Task: estimate the r²SCAN result for Sr2Au3Al4Si (space group P-4m2).
Answer: N(E<sub>F</sub>) with SOC 0.42 per eV per atom

Q: What does r²SCAN give for Zn<sub>16</sub>IrY<sub>2</sub> (space group R3m, #160)?
A: The E<sub>form</sub> is -0.31 eV per atom.

Q: What does r²SCAN give for Bi<sub>2</sub>CuSc (space group P4/nmm, #129)?
A: The product of resistivity and electron mean free path along the least favourable axis is 31.9 ×10⁻¹⁶ Ω m².

Q: What does r²SCAN give for CuLa<sub>3</sub>SiS<sub>7</sub> (space group P6<sub>3</sub>, #173)?
A: The rigidity modulus is 35.0 GPa, the E-modulus is 89.2 GPa, the transverse contraction ratio is 0.28, the D<sub>calc</sub> is 4.48 g/cc, the bulk modulus is 66.3 GPa and the universal anisotropy is 0.05.

Task: estimate the r²SCAN result for Al<sub>3</sub>La<sub>5</sub>Sr (space group P6<sub>3</sub>/mcm, #193).
Answer: volume per atom 31.2 A^3/atom

Task: estimate the r2SCAN+rVV10 result for BeKCsBr<sub>4</sub> (space group P2<sub>1</sub>/m, #11).
Answer: average net Bader charge per Cs atom 0.86 e, average net Bader charge per K atom 0.85 e, average net Bader charge per Be atom 1.69 e and average net Bader charge per Br atom -0.85 e

Task: estimate the HSE result for C<sub>9</sub>H<sub>7</sub>BrN<sub>2</sub>O<sub>4</sub> (space group P2<sub>1</sub>, #4).
Answer: calculated band gap 3.14 eV

Task: estimate the r²SCAN result for CuSbTe (space group P213).
Answer: volume-normalised absorption cross-section of a small spherical particle in water over 400–700 nm 13 μm²/μm³ and volume-normalised absorption cross-section of a small spherical particle in water over 700–1350 nm 4.6 μm²/μm³